Formula  System  Functional  Length of the breaking Al-O bond in the transition state [angstrom]  Absolute value of the transition-state imaginary frequency, frozen slab [1/cm]  q_Bader(ads) at the TS [e]  ZPE correction to the forward barrier [eV]
Al(acac)(CH3)* → Al(CH3)* + acac* on Rh(100)  acac: acetylacetonate  rev-vdW-DF2  3.57  80  0.46  -0.04